AgCuAl intermetallic (Imm2), neutral missing Cu atom (V_Cu), 27 atoms/cell; LDA; electronic density of states near the Fermi level (within about 0.4 eV) 0.244 states/eV per atom
Hf3Ti2Ga3 intermetallic (P63/mcm); r2SCAN; electronic density of states near the Fermi level (within about 0.4 eV) 0.631 states/eV per atom; spin polarisation in the vicinity of the Fermi level -8.65 %; maximum site-projected spin moment 0.556 Bohr magnetons
TaAl (R-3m), neutral Ta vacancy, 32-atom cell; PBE; electronic density of states near the Fermi level (within about 0.4 eV) 0.697 states/eV per atom
Ti3Co3Ge2Si (P3), neutral missing Ge atom (V_Ge) (next to 3 Co and 6 Ti), 27 atoms/cell; PBEsol; electronic density of states near the Fermi level (within about 0.4 eV) 0.703 states/eV per atom
vanadium nitride (P63/mmc), O at the N position (O_N), doped with 25% oxygen; LDA; electronic density of states near the Fermi level (within about 0.4 eV) 0.553 states/eV per atom
hexagonal rhenium diboride; LAK; electronic density of states near the Fermi level (within about 0.4 eV) 0.199 states/eV per atom
Ge3Si3C (Cm); PBEsol; electronic density of states near the Fermi level (within about 0.4 eV) 0.079 states/eV per atom
tungsten chromium silicide (WCrSi4) (C2/m), Co at the Cr position (Co_Cr), 1 of 6 replaced; PBEsol; electronic density of states near the Fermi level (within about 0.4 eV) 0.213 states/eV per atom